Simulation summary

| Compound | System | Functional | Remark | Insertion energy of the intact molecule from the gas phase to a site beside the bond in the empty glass [eV] |
|---|---|---|---|---|
| a-Zn2SiO4 | reaction Si-O + NH3 → Si-NH2 + H-O of one molecule with one Si-O bond, at one 1.63 Å bond picked as typical, with the attacked Si bonded to 4 O, and the leaving O to 1 Si and 2 Zn at angles of 124° and 129° to the bond | r2SCAN+rVV10 | not checked against measurements; a learned potential made the glass; other bonds change too; the search is unsure in glasses with a metal; counted from a lower form of the glass | 0.18 |